Q: What does HSE06 give for NaGaGeSeS$_3$ in P1?
A: The mixing energy relative to NaGaGeS$_4$ and NaGaGeSe$_4$ in the I-4 structure is 0.666 meV per atom.